Calculations on the band of the wag of SiH2 bonded to Cl and Ge (one mode per cell) at the reacting site after the step SiH2Cl2(g) → SiH2Cl* + Cl* (at two bonded surface atoms (bare Si and bare Ge)) on otherwise hydrogen-terminated Si(110) surface (1.3 nm² surface cell) with r²SCAN+rVV10 (remark: the product may have lower forms) yield a ν̃_harm of 807 cm⁻¹ and a vibrational wavenumber in the harmonic approximation with hydrogen exchanged for deuterium of 601 cm⁻¹.